DFT results

crystal, space group, case, method, remark, result
Sc6Bi3SbTe2, C2, -, r²SCAN, -, mass density 6.678 g cm⁻³; average nearest-neighbour interatomic distance 2.945 Å; unit-cell parameter a 7.289 Å; lattice constant b 12.65 Å; c-axis length 7.287 Å; cell angle beta (conventional cell) 109.4 degrees
ZrTi4, C2/m, "W substituting for Ti, 1 in 24", r2SCAN+SOC, -, "near-Fermi-level density of states (DOS, window half-width ≈ 0.4 eV) 1.445 states/eV per atom"
VSn3S6Se2, P2/m, "In dopant on a Sn site (site 2 of 3), 1 in 6", r2SCAN+D3(BJ), -, unit-cell parameter a 6.395 Å; lattice constant b 3.580 Å; c-axis length 11.91 Å; mean dopant-site bond length (CN = 6) 2.670 Å; relative change in mean atomic volume -0.341 %
Pb6S5, C2/m, "(110) surface, 11.8 Å film", HSE06, -, "near-Fermi-level density of states (DOS, window half-width ≈ 0.2 eV) 0.203 states/eV per atom"
Ga7P4As2Sb, Cm, "neutral Ga vacancy (site 7 of 7), 42-atom cell", r2SCAN+rVV10, "doubtful: the moment doesn't fit the electron count, so bands are partly filled on this k-mesh", calculated largest spacing between adjacent energy levels near the Fermi level 0.416 eV; calculated E_LUMO − E_HOMO 0.000 eV
MoAl4, I4/m, -, r²SCAN, -, enthalpy of formation -0.25 eV per atom
Mg2La, P63/mmc, "neutral La-on-Mg antisite defect (site 2 of 2), 36-atom cell", r²SCAN, -, average nearest-neighbor outward relaxation at the defect site 0.119 Å; displacement d_max of the most displaced host atom 0.186 Å
Zr5Pb3, P63/mcm, -, HISS, -, "near-Fermi-level density of states (DOS, window half-width ≈ 0.4 eV) 0.436 states/eV per atom"
RbMgAs, P4/nmm, -, PBEsol, -, calculated energy band gap 1.07 eV
Sc2Te3, P21/m, -, SevenNet-l3i5 (machine-learned potential), -, bulk modulus 30 GPa
Pd2AuZn3, P4/mmm, "Ag substituting for Pd, 12.5% Ag", r²SCAN, -, unit-cell parameter a 2.984 Å; c-axis length 9.874 Å; mean dopant-site bond length (CN = 12) 2.800 Å; relative change in mean atomic volume 0.928 %
La2Cu2Ga, P4/mbm, "(101) surface, 7.0 Å film", HSE06, -, work function Φ 2.82 eV